1. h-BN-like AlN with 4.17% B substitution on the cation sublattice, layers constrained to be planar, on a wurtzite-phase (0001) template at +1% epitaxial strain, single quasirandom Al₄₆B₂N₄₈ supercell: HSE06 on r2SCAN+rVV10 geometries (remark: not checked against measurements) valence-band maximum (VBM) position vs. that of the WZ film, with energies lined up at the anions 1.25 eV, anion-aligned CBM shift from the wurtzite film 0.51 eV
2. AlN:Mg,Ta (16.7 and 8.33 cat%, respectively), layered hexagonal structure with the layers fixed flat, on a wurtzite-phase (0001) template at +1% epitaxial strain, single quasirandom Al₃₆Mg₈Ta₄N₄₈ supercell: HSE06 on r2SCAN+rVV10 geometries (remark: not checked against measurements) valence-band maximum (VBM) position vs. that of the WZ film, with energies lined up at the anions 0.99 eV, anion-aligned CBM shift from the wurtzite film -0.77 eV
3. layered hexagonal (held flat) GaN with Sc on 8.33% of the cation sites, clamped to the wurtzite phase's (0001) plane at 0% biaxial strain, one quasi-random Ga44Sc4N48 cell: HSE06 on r2SCAN+rVV10 geometries (remark: not checked against measurements) valence-band maximum (VBM) position vs. that of the WZ film, with energies lined up at the anions 0.42 eV, anion-aligned CBM shift from the wurtzite film 0.26 eV
4. h-BN-like GaN with 41.7% Sc substitution on the cation sublattice, layers constrained to be planar, on a wurtzite-phase (0001) template at +1% epitaxial strain, single quasirandom Ga₂₈Sc₂₀N₄₈ supercell: HSE06 on r2SCAN+rVV10 geometries (remark: not checked against measurements) valence-band maximum (VBM) position vs. that of the WZ film, with energies lined up at the anions 0.84 eV, anion-aligned CBM shift from the wurtzite film 0.13 eV
5. h-BN-like AlN with 8.33% Lu substitution on the cation sublattice, layers constrained to be planar, on a wurtzite-phase (0001) template at -3% epitaxial strain, single quasirandom Al₄₄Lu₄N₄₈ supercell: HSE06 on r2SCAN+rVV10 geometries (remark: not checked against measurements) valence-band maximum (VBM) position vs. that of the WZ film, with energies lined up at the anions 1.29 eV, anion-aligned CBM shift from the wurtzite film 0.07 eV
6. h-BN-like GaN with 8.33% La substitution on the cation sublattice, layers constrained to be planar, on a wurtzite-phase (0001) template at 0% epitaxial strain, single quasirandom Ga₄₄La₄N₄₈ supercell: HSE06 on r2SCAN+rVV10 geometries (remark: not checked against measurements) valence-band maximum (VBM) position vs. that of the WZ film, with energies lined up at the anions -0.04 eV, anion-aligned CBM shift from the wurtzite film 0.00 eV
7. h-BN-like AlN with 16.7% Y substitution on the cation sublattice, layers constrained to be planar, on a wurtzite-phase (0001) template at +1% epitaxial strain, single quasirandom Al₄₀Y₈N₄₈ supercell: HSE06 on r2SCAN+rVV10 geometries (remark: not checked against measurements) valence-band maximum (VBM) position vs. that of the WZ film, with energies lined up at the anions 1.23 eV, anion-aligned CBM shift from the wurtzite film -0.15 eV
8. h-BN-like Al₀.₇₅Sc₀.₂₅N with 8.33% La substitution on the cation sublattice, layers constrained to be planar, on a wurtzite-phase (0001) template at +1% epitaxial strain, single quasirandom Al₃₂Sc₁₂La₄N₄₈ supercell: HSE06 on r2SCAN+rVV10 geometries (remark: not checked against measurements) valence-band maximum (VBM) position vs. that of the WZ film, with energies lined up at the anions 0.76 eV, anion-aligned CBM shift from the wurtzite film -0.44 eV